Calculated properties

Task: estimate the GGA-PBEsol result for TaW₂B₄ (Immm, no. 71).
Answer: rigidity modulus 217 GPa and modulus of elasticity in tension 538 GPa

Task: estimate the r²SCAN result for InGeSe₃ (R-3, no. 148).
Answer: rigidity modulus 14 GPa and modulus of elasticity in tension 35 GPa